KTi2H2F11 (P-1) | r2SCAN + spin-orbit coupling | r2SCAN gap with SOC 5.18 eV
monoclinic Rb5ICl4 (C2/m, #12) | r2SCAN + spin-orbit coupling | energy separation of the spin-split valence bands 0.00 meV | valence-band spin-splitting coefficient α 0.00 eV Å | conduction-band spin splitting 0.00 meV | spin-splitting parameter α of the conduction band 0.00 eV Å
monoclinic BaNiAtO6 (C2, #5) | r2SCAN+U | electron effective mass mn* (density of states) 2.5 mₑ | 300 K effective density of conduction-band states NC 9.8e+19 cm⁻³ | CB1–CB2 separation within the CBM spin channel 0.57 eV | energy offset to the CBM of the other spin channel 0.23 eV | mh 5.8 mₑ | effective hole mass for density of states calculations 4.2 mₑ
V6Rh5Pt (Immm) | DFT (r2SCAN) | ρλ product along the least favorable axis 13.6 ×10⁻¹⁶ Ω m²
orthorhombic V4BC2 (Cmcm, #63) | DFT (r2SCAN) | Vzz(B) 0.50 ×10²¹ V/m² | quadrupole asymmetry parameter for boron 0.41 | magnitude of the B quadrupole coupling constant 0.494 MHz | max. NQR freq. (B) 0.254 MHz | Vzz(C) -0.80 ×10²¹ V/m² | quadrupole asymmetry parameter for carbon 0.40
tetragonal La2Pd4GaAs3 (P-4m2, #115) | DFT (r2SCAN) | average interband ε₂ between 800 and 2500 nm 26
hexagonal Nd4MnOSe6 (P63mc, #186) | DFT (r2SCAN) (remark: 4f levels left out) | E_hull 18 meV per atom | calculated density 6.56 g/cm3 | total magnetic moment without the 4f contribution 0.00 μB per formula unit
La2NiGa7 (P-4m2) | DFT (r2SCAN) | Ga 4s PDOS per atom integrated over occupied states 1.0 | Ga 4s-band center vs. EF (occupied states) -6.99 eV | Ga 4p PDOS per atom integrated over occupied states 2.1 | Ga 4p-band center vs. EF (occupied states) -3.53 eV
orthorhombic Ba6SnGe2 (Immm, #71) | DFT (r2SCAN) | distance between nearest germanium atoms 2.66 Å | Ba–Ge nearest-neighbor distance 3.30 Å | Ba–Sn nearest-neighbor distance 3.59 Å
monoclinic KTlTeSe4 (Cm, #8) | r2SCAN+rVV10 | heat of formation -0.48 eV/atom
orthorhombic Y3Pd3Zn8 (Immm, #71) | DFT (r2SCAN) | interband imaginary permittivity ε″ at 3 eV 7.5 | interband imaginary permittivity ε″ at 5 eV 6.8
rhombohedral CaAg4In2 (R-3m, #166) | DFT (r2SCAN) | density of states at the Fermi energy 0.35 per eV per atom
Ca6AsP2I3 (C2/m) | r2SCAN+rVV10 | rigidity modulus 24.4 GPa | elastic modulus (E) 60.0 GPa | transverse contraction ratio 0.23 | calculated density 3.54 g/cm3 | B 36.9 GPa | universal anisotropy index A^U 0.21
orthorhombic Pd8AgGe2 (Immm, #71) | DFT (r2SCAN) | bare plasma frequency ωpl 4.33 eV | rms Fermi velocity ⟨v_F²⟩^(1/2) 5.32 ×10⁵ m/s | ρ0λ product 15.5 ×10⁻¹⁶ Ω m² | ħω_p,min 4.07 eV | maximum plasma frequency 4.61 eV | resistivity scaling figure of merit ρλ for the best axis 14.9 ×10⁻¹⁶ Ω m²
monoclinic KCm2NbO6 (C2/m, #12) | DFT (r2SCAN) | mean Bader atomic volume of potassium 17.5 Å3 | average Bader volume of Cm 17.3 Å3 | mean Bader atomic volume of niobium 10.4 Å3 | mean Bader atomic volume of oxygen 14.5 Å3
orthorhombic Sr2NiZnGa2 (Ibam, #72) | DFT (r2SCAN) | Ni 3d PDOS per atom integrated over occupied states 8.9 | Ni 3d-band center vs. EF (occupied states) -1.63 eV | Zn 3d PDOS per atom integrated over occupied states 10 | Zn 3d-band center vs. EF (occupied states) -7.44 eV | Ga 4s PDOS per atom integrated over occupied states 1.6 | Ga 4s-band center vs. EF (occupied states) -6.21 eV
fergusonite-type NdTaO4 | DFT (r2SCAN) | effective mass of electrons 1.20 mₑ
triclinic V4O7F5 (P1, #1) | hybrid DFT (HSE06) | calculated direct band gap 2.46 eV
triclinic Sr2P2S6·10H2O (P-1, #2) | r2SCAN+rVV10 | electron effective mass at 6° from the normal to the ac plane 0.40 mₑ | me* (6° from c*) 1.9 mₑ | electron effective mass along a direction 4° from [100] 3.0 mₑ
orthorhombic SbP2O6 (Cmcm, #63) | DFT (r2SCAN) | bare plasma frequency ωpl 1.89 eV | rms Fermi velocity ⟨v_F²⟩^(1/2) 6.43 ×10⁵ m/s | ρ0λ product 101 ×10⁻¹⁶ Ω m² | ħω_p,min 0.12 eV | maximum plasma frequency 3.28 eV | resistivity scaling figure of merit ρλ for the best axis 34.4 ×10⁻¹⁶ Ω m²
monoclinic Y2Au5F21 (P2/c, #13) | DFT (r2SCAN) | E_hull 0.0 meV per atom | cohesive energy per atom 3.69 eV/atom | calculated density 6.10 g/cm3 | energy of formation including the spin-orbit interaction -2.143 eV/atom
YZrRh (P-62m) | DFT (r2SCAN) | Y 4d PDOS per atom integrated over occupied states 2.0 | Y 4d-band center vs. EF (occupied states) -1.88 eV | Zr 4d PDOS per atom integrated over occupied states 3.0 | Zr 4d-band center vs. EF (occupied states) -1.90 eV | Rh 4d PDOS per atom integrated over occupied states 8.3 | Rh 4d-band center vs. EF (occupied states) -2.81 eV
B19 MgCd | DFT (r2SCAN) | perceptual lightness L* 94 | a* value -1 | colour coordinate b* 1 | chroma (C*ab) 2
BaNdInO4 (P21/c) | DFT (r2SCAN) | mean Bader effective charge QB of Ba 1.56 e | mean Bader effective charge QB of Nd 2.13 e | mean Bader effective charge QB of In 1.92 e | mean Bader effective charge QB of O -1.40 e